{"formula": "LaZr2Pd2", "sg": "I4/mmm", "xc": "GGA-PBEsol", "density of states within about 0.2 eV of the Fermi energy [states/eV per atom]": 0.755}
{"formula": "Y2WCo2", "sg": "Immm", "xc": "LDA", "density of states within about 0.2 eV of the Fermi energy [states/eV per atom]": 0.882}
{"formula": "VCu3", "sg": "Pm-3m", "xc": "GGA-PBEsol", "density of states within about 0.2 eV of the Fermi energy [states/eV per atom]": 0.664, "average Fermi velocity [10⁵ m/s]": 3.552, "spin polarization ratio near the Fermi energy [%]": -12.71, "highest spin moment of any atom [μB]": 1.999, "GH [GPa]": 51.10, "modulus of elasticity (Hill average) [GPa]": 138.1}
{"formula": "CaRuAs", "sg": "P4/nmm", "case": "at the lattice parameters of BaRuAs", "xc": "rVV10", "density of states within about 0.2 eV of the Fermi energy [states/eV per atom]": 0.669, "elastic stiffness c11 [GPa]": 81.97, "elastic stiffness c12 [GPa]": 14.22, "elastic stiffness c13 [GPa]": -9.12, "elastic stiffness c33 [GPa]": -9.09, "elastic stiffness c44 [GPa]": 0.96}
{"formula": "Sc2ZrNiCu2Al3", "sg": "Amm2", "case": "+1.5% (100) biaxial strain", "xc": "GGA-PBEsol", "density of states within about 0.2 eV of the Fermi energy [states/eV per atom]": 0.531, "average of the two in-plane principal stresses (tension taken as positive) [GPa]": 1.260}
{"formula": "MgTaCo2", "sg": "Fm-3m", "xc": "LDA", "density of states within about 0.2 eV of the Fermi energy [states/eV per atom]": 0.946, "average Fermi velocity [10⁵ m/s]": 2.709, "highest spin moment of any atom [μB]": 0.001}
{"formula": "L10 NiFe", "xc": "r²SCAN+SOC", "density of states within about 0.2 eV of the Fermi energy [states/eV per atom]": 0.565, "highest spin moment of any atom [μB]": 2.846, "maximum absolute m_orb over all atomic sites [μB]": 0.041, "experimental value": "Fe0.5Ni0.5 (alloy, Fm-3m): ordered moment = 2.6 μB (for Fe, neutron diffraction and magnetometry)"}
{"formula": "La3Au2Pb4", "sg": "C2/m", "xc": "r²SCAN", "density of states within about 0.2 eV of the Fermi energy [states/eV per atom]": 0.442, "GH [GPa]": 24.57, "modulus of elasticity (Hill average) [GPa]": 64.17, "VRH Poisson's ratio": 0.305, "speed of sound (longitudinal, polycrystalline) [km/s]": 2.941, "polycrystalline transverse sound velocity [km/s]": 1.556}
{"formula": "Nb2WCo4Pt", "sg": "Pmmm", "xc": "TM", "density of states within about 0.2 eV of the Fermi energy [states/eV per atom]": 0.794}
{"formula": "TiWNiCu", "sg": "Pm", "xc": "r²SCAN", "density of states within about 0.2 eV of the Fermi energy [states/eV per atom]": 0.618}
{"formula": "Mo3Au2", "sg": "I4/mmm", "xc": "HSE", "density of states within about 0.2 eV of the Fermi energy [states/eV per atom]": 0.432, "GH [GPa]": 74.01, "modulus of elasticity (Hill average) [GPa]": 195.8, "elastic stiffness c11 [GPa]": 240.4, "elastic stiffness c12 [GPa]": 176.4, "elastic stiffness c13 [GPa]": 134.3}
{"formula": "LaNiO3", "sg": "R-3c", "case": "+1.5% biaxial strain in the (0001) plane", "xc": "GGA-PBEsol", "density of states within about 0.2 eV of the Fermi energy [states/eV per atom]": 0.414, "ΔE vs. the undeformed cell [meV per atom]": 4.290, "average of the two in-plane principal stresses (tension taken as positive) [GPa]": 4.338}
{"formula": "Fe2Pd3Ni3", "sg": "Pmmm", "case": "-1% biaxial strain in the (001) plane", "xc": "mBEEF", "density of states within about 0.2 eV of the Fermi energy [states/eV per atom]": 0.582, "spin polarization ratio near the Fermi energy [%]": -54.84, "highest spin moment of any atom [μB]": 3.344}
{"formula": "UV2", "sg": "Fd-3m", "case": "+1.5% axial strain in the [001] direction", "xc": "GGA-PBEsol", "density of states within about 0.2 eV of the Fermi energy [states/eV per atom]": 1.953, "ΔE vs. the undeformed cell [meV per atom]": 1.759, "stress along the uniaxial loading direction (positive for tension) [GPa]": 2.419}
{"formula": "Ag4NiIn3", "sg": "P2/m", "case": "+2% (100) biaxial strain", "xc": "WC", "density of states within about 0.2 eV of the Fermi energy [states/eV per atom]": 0.357}
{"formula": "Sr2ZrTaO6", "sg": "Fm-3m", "case": "at the lattice parameters of Ba2ZrTaO6", "xc": "HSEsol+SOC", "density of states within about 0.2 eV of the Fermi energy [states/eV per atom]": 0.177}